Computed values

We ran HSE06 on the (110) surface of cubic MgZrPtPd intermetallic (F4̄3m) (13.7 Å slab) (remark: doubtful) and found that its average DOS within approximately ±0.2 eV of the Fermi level is 0.525 states/eV per atom.

We ran PBEsol on the (10-10) surface of Hf6NO (R-3) (8.0 Å film) and found that its average DOS within approximately ±0.2 eV of the Fermi level is 0.745 states/eV per atom.

We ran r2SCAN on the (110) surface of tetragonal Sc₂ZrCo₃ intermetallic (P4/mmm) (8.8 Å slab) and found that its average DOS within approximately ±0.2 eV of the Fermi level is 0.599 states/eV per atom, its spin polarisation of the electronic states near the Fermi level is -3.33 % and its maximum spin magnetic moment on a single atom is 1.428 Bohr magnetons.

When the (001) surface of tetragonal tungsten silicide WSi (P4/nmm) (11.2 Å slab) is calculated with r2SCAN, the average DOS within approximately ±0.2 eV of the Fermi level is 0.801 states/eV per atom.

We ran HSE06 on the (112̄0) surface of rhombohedral Sc₄Ag₂ZnGa intermetallic (R3̄m) (9.5 Å slab) and found that its average DOS within approximately ±0.2 eV of the Fermi level is 0.633 states/eV per atom.

When the (11-20) surface of PdNiAuIn2 (P3m1) (8.8 Å film) is calculated with BEEF-vdW, the average DOS within approximately ±0.2 eV of the Fermi level is 0.473 states/eV per atom.

When the (110) surface of tetragonal HfZrBi intermetallic (I4mm) (13.2 Å slab) is calculated with TM, the average DOS within approximately ±0.2 eV of the Fermi level is 1.092 states/eV per atom.

When the (110) surface of C1b MnRhSb (4.2 Å slab) is calculated with PBEsol, the average DOS within approximately ±0.2 eV of the Fermi level is 0.746 states/eV per atom, the spin polarisation of the electronic states near the Fermi level is -37.81 % and the maximum spin magnetic moment on a single atom is 3.769 Bohr magnetons.